* AlBN2 in R-3m: r²SCAN highest hole effective mass in any crystal direction 1.148 m_e, energy separation to the next band at the valence band maximum 0.00 eV
* CaPrNi2O6 in R32: r²SCAN volume 11 Å³/atom
* Zr3TlN in Pm-3m: r²SCAN density 8.90 g/cc, energy of cohesion 5.63 eV/atom, DOS(EF) 0.846 per eV per atom
* La3AgGeS7 in P63: r²SCAN high-frequency dielectric constant 6.71, lowest zone-centre optical mode frequency 35 cm-1, highest zone-centre vibrational frequency including the LO shift 430 cm-1
* K2Pt2B in I4cm: r²SCAN density 5.24 g/cc, formation energy ΔEcp relative to the most competing phases -49 meV per atom, energy of cohesion 4.22 eV/atom, DOS(EF) 0.29 per eV per atom
* K2Se3 in Cmc21: perturbation theory for the dielectric response (r2SCAN) high-frequency relative permittivity used in polaron modelling 5.77
* NaGaS in Cmcm: r²SCAN ΔHf -0.9 eV/atom
* LuHf2Ru3Si3 in Ama2: r2SCAN+rVV10 total magnetic moment per atom 0.0 μB per atom
* B3C2N2F3 in Amm2: r2SCAN+rVV10 ΔHf -1.6 eV/atom
* MgAuGa in Pnma: r²SCAN ΔHf -0.4 eV/atom
* 2H-YCuO2: DD-r2SCANH with spin-orbit coupling theoretical energy gap 4.6 eV; vs experiment: YCuO2 (phase not stated): optical gap = 3.5 eV
* TiMo2C2 in P-3m1: r²SCAN total magnetic moment per atom 0.0 μB per atom
* BaIn3Al in I4mm, wavelength: 250, thickness: 10: PBEsol, for the best-conducting or the mean polarisation lowest plasmon excitation energy (polarization-averaged or polarized along the best-conducting direction) 10.53 eV
* GeSi2O6 in P21/c: r²SCAN static relative permittivity 5
* hexagonal perovskite Ba5Ta4O15: r²SCAN (remark: without LO-TO splitting) maximum zone-center phonon frequency (no LO-TO splitting) 863 cm-1
* ScNbRu2 in Fm-3m: r²SCAN volume 16 Å³/atom